At the r²SCAN level, ZrAlB4 [Pmmm] (1 + 1 superlattice) shows an electron-phonon coupling constant λ of 0.353 and an electrons' mean free path at 300 K of 16.52 nm.
According to PBEsol, Ga$_{3}$AlBP$_{5}$ [Imm2] has a calculated band gap of 0.55 eV.